DFT results

| formula | space group | theory | remark | result |
|---|---|---|---|---|
| HoScO2Se | P2_1/m, #11 | HSE06 | 4f levels left out | theoretical electronic band gap 3.27 eV |
| Mn4GeS8 | R-3m | r2SCAN | - | enthalpy of formation -0.72 eV per atom |
| Cs3Rb4NaBr8 | R-3m, #166 | r²SCAN+rVV10 shifted to the HSE06 gap | - | lowest photon energy with direct absorption coefficient α_dir ≥ 1 μm⁻¹ 5.31 eV; theoretical excess of the optical onset over the energy gap 0.02 eV; lowest photon energy with direct absorption coefficient α_dir ≥ 10 μm⁻¹ 6.18 eV; absorption coefficient at 589 nm from direct transitions 0.00 per μm; theoretical maximum power conversion efficiency of a 0.5 μm thick solar cell from direct absorption 0.0 % |
| C19H17BrO2 | P21 | HSE06 | - | theoretical smallest valence-to-conduction band separation at the same k-point 4.18 eV; theoretical band gap including spin-orbit coupling 4.14 eV |
| SrAl3 | P6_3/mmc, #194 | r2SCAN | - | lightness in the CIE L*a*b* color space 84; CIELAB a* (+ red, − green) 0.00; CIELAB b* (+ yellow, − blue) 0.00; chroma in the CIE L*a*b* colour space 0.00 |
| Mg2Ni3Rh | R-3m | r2SCAN | - | enthalpy of formation -0.21 eV per atom |
| BaPdAuSn2 | P4/nmm, #129 | r2SCAN | - | minimum palladium–tin bond distance d_min 2.68 Å; minimum gold–tin bond distance d_min 2.79 Å; minimum barium–palladium bond distance d_min 3.60 Å |
| LiV2O2F3 | Cc, #9 | r²SCAN+U | - | magnetic moment per atom 0.00 μ_B/atom |
| La4NiAg | P2_1/m, #11 | r2SCAN | - | single-crystal elastic constant C46 -3.0 GPa |
| Rh2IrCu | P4/mmm, #123 | r2SCAN | - | Rh 4d contribution to N(EF) in states per eV per Rh atom 0.81; Ir 5d contribution to N(EF) in states per eV per Ir atom 0.98; Cu 3d contribution to N(EF) in states per eV per Cu atom 0.26 |
| Zr3CrCo8 | R3m, #160 | r2SCAN | - | ωp 2.42 eV; r.m.s. Fermi speed 1.72 ×10⁵ m/s; bulk resistivity × electron mean free path 16.8 ×10⁻¹⁶ Ω m²; ωp,min 1.89 eV; maximum plasma energy ħω_p 2.65 eV; ρλ product along the best axis 15.0 ×10⁻¹⁶ Ω m² |
| Sb2SiTe4 | R-3m, #166 | r²SCAN+rVV10 | - | avg. Bader vol. (Sb) 25.7 Å^3; avg. Bader vol. (Si) 18.7 Å^3; avg. Bader vol. (Te) 35.5 Å^3 |
| Fe7Co | P2/m, #10 | r2SCAN | - | avg. Bader vol. (Fe) 11.5 Å^3; avg. Bader vol. (Co) 11.9 Å^3 |
| Mn5CrO12 | C2/m, #12 | r²SCAN+U+rVV10 | - | ⟨q_Bader⟩(Mn) 1.99 e; ⟨q_Bader⟩(Cr) 2.07 e; ⟨q_Bader⟩(O) -1.00 e |
| CsCrP2Se5S2 | C2 | r²SCAN+rVV10 | - | cesium electric field gradient (Vzz) 6.00 ×10²¹ V/m²; η of the EFG at Cs 0.92; size of the Cs NMR quadrupolar coupling CQ 0.498 MHz; highest Cs NQR frequency 0.097 MHz; chromium electric field gradient (Vzz) 0.183 ×10²¹ V/m²; η of the EFG at Cr 0.17 |
| Cu3Sn4 | R-3m, #166 | r2SCAN | - | imaginary part of the interband dielectric function at 0.5 eV 104; imaginary part of the interband dielectric function at 0.75 eV 76; imaginary part of the interband dielectric function at 1 eV 50; imaginary part of the interband dielectric function at 1.25 eV 41; imaginary part of the interband dielectric function at 1.5 eV 35; imaginary part of the interband dielectric function at 2 eV 24 |